First-principles data

Within r²SCAN+rVV10, LuYO3 (space group Pnma) is found to have a volume of 13 Å³/atom.
GaZnNi2 (space group No. 225) was studied in r2SCAN meta-GGA, where its volume equals 12 Å³/atom.